First-principles data

r²SCAN+rVV10 predicts that the reaction O-[C3H9Si]* + HfCp2Cl2 → O-Hf(C5H5)2Cl* + [C3H9Si]Cl (HfCp2Cl2 = dichlorobis(cyclopentadienyl)hafnium) at a full inhibitor layer of (dimethylamino)trimethylsilane (bound by SiMe3(NMe2) + H* → SiC3H9* + C2H7N; 2.8 per nm²) on a-SiO₂ with a surface OH coverage of 4.1 per nm² (1.45 nm² cell) (remark: not checked against measurements; a higher saddle may lie on the way; one patch of a glass that a learned potential made; the slab has a lower form) has a transition-state energy relative to the separated reactants of 2.14 eV and an energy barrier with respect to the adsorbed state of 2.77 eV.